Calculated properties

Task: estimate the DFT-PBE result for rhombohedral O8 Sn3 Ti1 (R-3) (remark: doubtful).
Answer: direction-averaged hole mass mh (harmonic mean) 1.473 m_0

Task: estimate the DFT (LDA) result for a monoclinic Ag1 Cu1 F4(001) slab (P21/c) (5.7-Å-thick slab).
Answer: ionization potential (IP) 7.52 eV